First-principles data

the gas-phase dissociative ionization e⁻ + IrH2F → IrH2⁺ + F + 2 e⁻ / CCSD(T)//ωB97X-D3(BJ) (remark: not checked against measurements) / thermodynamic threshold (T = 0 K) 12.79 eV
the gas-phase dissociative ionization e⁻ + ZnCl2(AsH3) → ZnCl2⁺ + AsH3 + 2 e⁻ / PBE0-D3(BJ)//ωB97X-D3(BJ) (remark: not checked against measurements) / thermodynamic threshold (T = 0 K) 11.79 eV
dissociative electron attachment to gas-phase C2F5 yielding C2F4⁻ + F, parent molecule: pentafluoroethyl radical / PBE0-D3(BJ)//ωB97X-D3(BJ) (remark: not checked against measurements) / thermodynamic threshold (T = 0 K) 3.20 eV
gas-phase electron-impact dissociative ionization e + YCl2(SH) → YCl2⁺ + SH + 2e / ωB97M-V//ωB97X-D3(BJ) (remark: not checked against measurements) / thermodynamic threshold (T = 0 K) 10.62 eV
gas-phase dissociative electron attachment e⁻ + Zr(SiMe3)Cl3 → Zr(SiMe3)Cl2⁻ + Cl / r2SCAN-D4//ωB97X-D3(BJ) (remark: not checked against measurements) / thermodynamic threshold (T = 0 K) 3.71 eV
gas-phase DEA channel Ni(CO)(N2) + e⁻ → Ni(CO)⁻ + N2 / PBE0-D3(BJ)//ωB97X-D3(BJ) (remark: not checked against measurements) / thermodynamic threshold (T = 0 K) 0.60 eV
the gas-phase dissociative electron attachment e⁻ + TaCl4(NHMe) → TaCl4⁻ + NHMe / r2SCAN-D4//ωB97X-D3(BJ) (remark: not checked against measurements; a ground state's spin is unsure) / thermodynamic threshold (T = 0 K) 1.66 eV
gas-phase electron-impact dissociative ionization e + TiF2(NH2) → TiF2⁺ + NH2 + 2e / r2SCAN-D4//ωB97X-D3(BJ) (remark: not checked against measurements) / thermodynamic threshold (T = 0 K) 11.97 eV
gas-phase dissociative electron attachment e⁻ + Te(iPr)F → Te(iPr)⁻ + F / B2GP-PLYP-D3(BJ)//ωB97X-D3(BJ) (remark: not checked against measurements) / thermodynamic threshold (T = 0 K) 1.82 eV
gas-phase dissociative electron attachment e⁻ + GaH2(OiPr) → GaH2⁻ + OiPr / B2GP-PLYP-D3(BJ)//ωB97X-D3(BJ) (remark: not checked against measurements) / thermodynamic threshold (T = 0 K) 3.11 eV
gas-phase dissociative electron attachment e⁻ + AsH(NMe2) → AsH⁻ + NMe2 / r2SCAN-D4//ωB97X-D3(BJ) (remark: not checked against measurements) / thermodynamic threshold (T = 0 K) 1.17 eV
the gas-phase dissociative ionization e⁻ + ReOBr → ReO + Br⁺ + 2 e⁻ / CCSD(T)//ωB97X-D3(BJ) (remark: not checked against measurements; some of this molecule's thresholds have a large triples correction; a ground state's spin is unsure; lacks the spin-orbit correction) / thermodynamic threshold (T = 0 K) 15.73 eV
gas-phase dissociative electron attachment e⁻ + AlCl2(SMe) → AlCl(SMe)⁻ + Cl / CCSD(T)//ωB97X-D3(BJ) (remark: not checked against measurements) / thermodynamic threshold (T = 0 K) 2.89 eV
gas-phase dissociative ionization e⁻ + MoCp2(OMe)2 → MoCp(OMe)2⁺ + Cp + 2 e⁻ / ωB97M-V//ωB97X-D3(BJ) (remark: not checked against measurements) / thermodynamic threshold (T = 0 K) 7.98 eV
gas-phase DEA channel ScCl3(NH3) + e⁻ → ScCl3⁻ + NH3 / PBE0-D3(BJ)//ωB97X-D3(BJ) (remark: not checked against measurements) / thermodynamic threshold (T = 0 K) -0.30 eV
gas-phase dissociative electron attachment e⁻ + GaMe(iPr) → Ga(iPr) + CH3⁻ / ωB97M-V//ωB97X-D3(BJ) (remark: not checked against measurements) / thermodynamic threshold (T = 0 K) 1.37 eV